Calculated properties

Crystal; Symmetry; Functional; Calculated E_gap [eV]
ScNiAs; F-43m, No. 216; M06-HF; 3.97